Crystal, Symmetry, System, Method, Remark, Result
bare α-quartz SiO2(0001) reconstructed with surface Si-O-Si bridges, -, "band of the umbrella of CH3 bonded to N (mixed with the antisymmetric deformation of CH3 bonded to N; 2 modes per cell) at the reacting site after the step SiMe3(NMe2) → SiMe3* + NMe2*, 1.4 nm² surface cell", rev-vdW-DF2, such values missed their lab check in r2SCAN+rVV10; the product may have lower forms, harmonic freq. (intensity-weighted avg.) 1418 cm-1
fluorite CaF2, -, "vacancy-mediated gallium diffusion on the calcium sublattice, path: the lowest for long-range travel, charge -1", DFT (r2SCAN), a rival form or path lies close; not checked against measurements, "activation energy for migration under hydrostatic strain, volume change -1.5% 1.802 eV; activation energy for migration under hydrostatic strain, volume change +1.5% 1.668 eV; Em at -2% biaxial (001) in-plane strain, most favourable orientation 1.653 eV; Em at +2% biaxial (001) in-plane strain, most favourable orientation 1.523 eV; lowest migration barrier over all orientations with uniaxial stress along [110] giving -1% strain 1.639 eV; lowest migration barrier over all orientations with uniaxial stress along [110] giving +1% strain 1.670 eV"
GaN, -, "B_{Ga}–N_{i} center, charge +2, Cs symmetry, local vibrational mode: the 5th highest of 11, mostly of atoms other than the defect's N and B", DFT (r2SCAN), -, fraction of the mode's kinetic energy on one N atom 1.47 Å from the defect B atom 0.26; fraction of the mode's kinetic energy on one N atom 1.46 Å from the defect B atom 0.26; fractional contribution to the mode kinetic energy from the greater contributor of 2 nitrogen atoms 1.40 Å from the defect's nitrogen 0.18; mode localization by kinetic energy fraction on the more weakly participating of 2 N neighbors 1.40 Å from the defect's N 0.18; kinetic energy distribution (KED) fraction for the B atom in the defect 0.07
conversion of aqueous [Y(C2H3O2)(H2O)6]²⁺ to [Y(C2H3O2)2(H2O)5]⁺ by uptake of C2H3O2⁻ and loss of H2O, -, "ligand, in any protonation state: acetate", PBE0-D3(BJ)/SMD//B3LYP-D4 with no outer waters, the same calculation in ωB97M-V/SMD missed its lab check; the method's mean absolute error on like measurements is 10.0 log units, log10 of the stability constant at 25 °C 7.1
entrance complex for the Rh(CO)4 + HBr abstraction channel of the gas-phase Br + RhH(CO)4 reaction, -, 2S+1 = 2, ωB97X-D3(BJ), -, "S_rel (298 K, 1 bar, separated reactants as zero) -93.5 J/(mol K); bond length d_Rh–Br of the additional bond between the two reacting species 2.65 Å; Mayer bond order for the additional inter-reactant Rh-Br bond 0.72; Hirshfeld group charge Q of the atoms originating from the first reactant 0.40 e; net spin population on the first reactant fragment 0.78"
tetragonal Al2SbAs, P-4m2, "point defect W_{i}, alloy with ordered site occupancies", hybrid DFT (HSE06), "a lower state may be missing; spin-orbit coupling matters here, and is left out; less sure for a partly filled d or f shell; this method missed its lab check", (0/+1) level relative to the valence band maximum 0.90 eV; (0/+1) level's depth below the conduction band minimum 0.45 eV
"AlH(CH3)* splitting into AlH* and CH3* on the (110) facet of D0₂₃-ZrAl3, Al-terminated", -, -, RPBE//rev-vdW-DF2, this method puts whole depositions too far uphill, reaction energy at infinite separation of the adsorbed species 0.41 eV
a-La2O3/a-HfO2 stack, -, O atom (bonded to 3 La at 2.25 to 2.35 Å; 3.8 Å from the defect's centre; 6.1 Å into the amorphous La2O3 from the interface) at an O vacancy (charge 0; 3.5 Å into the amorphous La2O3 from the interface) in a stack, HSE06 ΔSCF, atoms' shifts narrowly missed their lab check; one small model of the interface; includes a wider rearrangement of the stack; atoms move off their sites; the atoms were relaxed in a higher electronic state, ΔBE(O 1s) vs. the interior mean of defect-free amorphous La2O3 -0.14 eV
Mo, Im-3m, "Al-B pair (Al on Mo's site and interstitial B), 108-site supercell, 4.77 Å apart, sharing 1 host neighbour, B beside 6 Mo", DFT (r2SCAN), "not checked against measurements; too high if a lone guest has a lower form; the interaction reaches far, so further shells and periodic images may matter", pair binding energy (positive when binding is favorable) 0.364 eV
gaseous TeCl(OEt), -, name: chloro(ethoxo)tellurium, G0W0@ωB97X-D3(BJ)//ωB97X-D3(BJ), -, "ionization energy of occupied level 1, counted from the highest, degenerate levels grouped 8.4 eV"
cubic RhAl, Pm-3m, "solute V atoms, chemical potentials bounded by the elemental phases or spontaneous vacancy formation, competing compounds not considered", DFT (r2SCAN), this method missed its lab check, "Q (V_Al mechanism, equilibrium, Rh-rich, from the most stable site) 2.81 eV; activation energy for Al-vacancy-mediated diffusion at equilibrium under Al-rich conditions, referenced to the most stable site 6.08 eV"
GaAs, -, "point defect Mo_{i}, at the global minimum of its migration energy profile", DFT (r2SCAN), this method missed its lab check, "one third of the trace of the isotropic elastic dipole tensor, Tr(P)/3, in the 0 charge state (positive if the defect expands the lattice) 3.6 eV"
the reaction Zn(hfac)* → Zn* + hfac* on Cu(111), -, hfac: hexafluoroacetylacetonate, RPBE//rev-vdW-DF2, this method puts whole depositions too far uphill, reaction energy at infinite separation of the adsorbed species 1.65 eV
4H-SiC, -, "Al_{Si}–Cl_{C} center, ground-state configuration in each charge state", hybrid DFT (HSE06), not checked against measurements, "ε(+1/0) − E_VBM at ΔV/V = -1.5% (hydrostatic) 2.448 eV; ε(+1/0) − E_VBM at ΔV/V = +1.5% (hydrostatic) 2.412 eV; CTL (+1/0) referenced to the valence band edge, -2% in-plane biaxial strain on (001) 2.402 eV; CTL (+1/0) referenced to the valence band edge, +2% in-plane biaxial strain on (001) 2.258 eV; CTL (+1/0) from the valence band edge at -1% strain, [100] uniaxial loading, most favourable orientation 2.359 eV; CTL (+1/0) from the valence band edge at +1% strain, [100] uniaxial loading, most favourable orientation 2.370 eV"
C vacancy with added 2 H near the interface of nitrided SiO2 on the polar faces of 4H-SiC, -, "Si-face 4H-SiC(0001)/nitrided SiO2 interface 1, 3.8 Å on the 4H-SiC side", DFT (r2SCAN), one site in one model; shallow levels aren't counted, "equilibrium defect charge at EF − EV = 0, referenced to the 4H-SiC valence band 2 e; equilibrium defect charge with EF aligned to the bottom of the conduction band of 4H-SiC -2 e"
Ag/W(211) (single adatom), -, -, transition-state theory on PBEsol, the same calculation in r2SCAN+rVV10 missed its lab check on barriers; the search for paths was incomplete; a saddle lies slightly off the traced path, single-path hopping rate in the second most favorable direction at 25 °C 0.35 s⁻¹; single-path hopping rate in the second most favorable direction at 100 °C 120 s⁻¹; single-path hopping rate in the second most favorable direction at 250 °C 88000 s⁻¹; single-path hopping rate in the second most favorable direction at 400 °C 3.5e+06 s⁻¹
gaseous Si(NMe2)2(OiPr), -, name: bis(dimethylamido)(isopropoxo)silicon, G0W0@ωB97X-D3(BJ)//ωB97X-D3(BJ), not checked against measurements, "ionization energy of occupied level 19, counted from the highest, degenerate levels grouped 20.2 eV; ionization energy of occupied level 20, counted from the highest, degenerate levels grouped 20.7 eV; ionization energy of occupied level 21, counted from the highest, degenerate levels grouped 20.9 eV; ionization energy of occupied level 22, counted from the highest, degenerate levels grouped 22.6 eV; ionization energy of occupied level 23, counted from the highest, degenerate levels grouped 22.9 eV; ionization energy of occupied level 24, counted from the highest, degenerate levels grouped 24.5 eV"
bare Ru(0001), -, "band of the rock of CH3 bonded to three Ru (the lower in wavenumber of 2 such; one mode per cell) at the reacting site after the step InMe3 → InMe2* + Me*, 1.0 nm² cell", r2SCAN+rVV10, not checked against measurements; the product may have lower forms, IIR per cell (E ⊥ surface) 0.0 km/mol
monoclinic ZrO2, P21/c, "N on O's site next to Y on Zr's site, charge -1, spin 1/2, on the O site with 4 Zr at a mean 2.21 Å, about C1 symmetry, nucleus: Zr with 6 O at 2.07 to 2.25 Å and 1 N at 2.25 Å, 2.25 Å from the atom with the most spin", PBEsol on HSE06 geometries, this charge is never the stable one; the isotropic part is numerically unsure by about 3 MHz; the isotropic part lacks core polarization, isotropic ⁹¹Zr HFCC 8.79 MHz
B on Si's site near the interface of Si4O5N2 on Si(001), -, "1.5 Å into the amorphous Si4O5N2 from interface 2, at a site bonded to 1 N + 3 O, Fermi level at the VBM of Si, against α-rhombohedral B and Si", HISS, one site in one model; not checked against measurements, formation energy (q = -1) 2.90 eV
Si-O bond cleavage of Si(OH)3-OH by aqueous OH⁻, -, "with 2 extra explicit water molecules and 1 M etchant, via an associative route", DLPNO-CCSD(T)/CBS//B3LYP-D4 plus ωB97M-V/SMD solvation, this method missed its lab check; the change with temperature is unreliable, common logarithm of the transition-state theory (TST) rate per bond per second in 1 molar etchant at 80 °C 5.6
amorphous Ga-Zn oxide (Ga:Zn = 2:1), -, "O atom (bonded to 1 Ga and 2 Zn; 2.91 Å from the defect) at an O vacancy with one H 2.3 Å away (charge -1; as H on metal; the missing O was bonded to 2 Ga and 1 Zn; the metals nearest to the vacant site are Zn at 1.2 Å, Ga at 1.7 Å, Ga at 2.5 Å, Ga at 3.0 Å and Ga at 3.1 Å)", DFT (r2SCAN), such values missed their lab check; a learned potential made the glass; metals trap two of the electrons, C_Q (e²qQ/h) of ¹⁷O 4.40 MHz; quadrupolar asymmetry parameter ηQ 0.62
ZnO, -, "Ag_{Zn}–V_{O} center, ground-state configuration in each charge state", HSEsol, not checked against measurements, (+1/+2) level relative to the valence band maximum 0.23 eV; pressure coefficient of the (+2/+1) transition level relative to the valence band maximum -32 meV/GPa; ∂(E_CBM − ε(+2/+1))/∂P 47 meV/GPa
(V_N + S) near the interface of polar-oriented GaN with overlying Si3N4, -, "Ga-face (0001) GaN/a-Si3N4 interface 1, 1.2 Å into the Si3N4", hybrid DFT (HSE06), one site in one model; shallow levels aren't counted, equilibrium defect charge state across the full band gap of GaN 1 e
"RuAl (110) surface, bare before adsorption, with 12.0 × 10¹⁴ Cl atoms/cm² adsorbed", -, 1.00 nm² supercell, r2SCAN+rVV10, "a rebuilt layer, which a real surface needn't reach; r2SCAN+rVV10's magnetism here may be an artefact; this method missed its lab check on level shifts", electron work function 5.41 eV; change in work function from the unmodified surface 0.58 eV
one Ir atom on free-standing graphene with a six-atom hole (one ring) whose 6 rim atoms are replaced by O, -, -, RPBE on r2SCAN+rVV10 geometries, not checked against measurements; assumes that the spin changes freely; a lower state that displaces an atom of the sheet isn't counted, penetration barrier through the sheet from the most stable site 1.46 eV
a Si vacancy near the interface of HfO2/SiO2 on Si(110), -, "2.8 Å into the Si from interface 1, the upper (110) face of Si against SiO2, at a site bonded to 4 Si", hybrid DFT (HSE06), one site in one model, "total spin moment in charge state -1 1 μ_B; d(Si–Si), shortest across the vacancy in the -1 charge state 2.47 Å; largest Hirshfeld atomic magnetic moment, on Si, in charge state -1 0.18 μ_B"
amorphous In-Zn oxide (In:Zn = 1:1), -, "In atom (bonded to 6 O at 2.08 to 2.45 Å), defect-free, quenched sample 5", HSE06 on r2SCAN geometries, "such values missed their lab check, which had only other elements; a learned potential made the glass", ¹¹⁵In NMR quadrupolar coupling parameter C_Q 164 MHz
corundum (Al2O3), -, "point defect Mn_{Al}, charge +1, spin 3/2, about C3 symmetry, nucleus: Al with 6 O at 1.83 to 2.02 Å, 2.66 Å from the atom with the most spin", r2SCAN on HSE06 geometries, the isotropic part lacks core polarization, isotropic component of the aluminum-27 hyperfine interaction 2.07 MHz; axial part b of the aluminum-27 hyperfine interaction (A∥ = A_iso + 2b) 1.04 MHz
c-In2O3, -, "point defect C_{O}, total magnetization (μB): 0 for q = +6, 1 for q = +5", hybrid DFT (HSE06), it has rearranged away from the named sites; one charge is never the lowest (negative U); an unsure charge correction; the host also self-traps holes; such values missed their lab check, PL band width W(0 K) for hole capture by the +5 state 0.40 eV
HfZrO4, Pc, "Al_{Zr}–Ta_{Hf} center, polar orthorhombic phase, Hf and Zr in alternate (001) planes, charge +1, spin 1/2, about C1 symmetry, nucleus: O with 1 Al at 1.96 Å, 1 Hf at 2.32 Å and 1 Zr at 2.48 Å, with the most spin", hybrid DFT (HSE06), "a lower, rearranged state exists", isotropic ¹⁷O hyperfine constant A_iso -50.4 MHz; anisotropic ¹⁷O hyperfine coupling constant b (A∥ = a + 2b) -123 MHz; oxygen-17 quadrupole coupling constant (QCC) -13.3 MHz; electric field gradient asymmetry parameter 0.31; spin density integrated over the atom's Voronoi cell 0.819 electrons; site-projected net spin of s character (PAW sphere) 0.012 electrons
monoclinic Ga2O3, -, "Be_{Ga}–V_{Ga} center, charge -1, spin 1/2, on the Ga site with 4 O at a mean 1.84 Å and the Ga site with 6 O at a mean 2.00 Å, about C1 symmetry, nucleus: Ga with 4 O at 1.80 to 1.97 Å, 2.78 Å from the atom with the most spin", DD-PBE0 on HSE06 geometries, this charge is never the stable one; the ground state is unsure; the isotropic part lacks core polarization, Fermi contact term for ⁶⁹Ga -42.1 MHz; Ga-69 dipolar hyperfine constant A_dip (A∥ = A_iso + 2A_dip) 1.77 MHz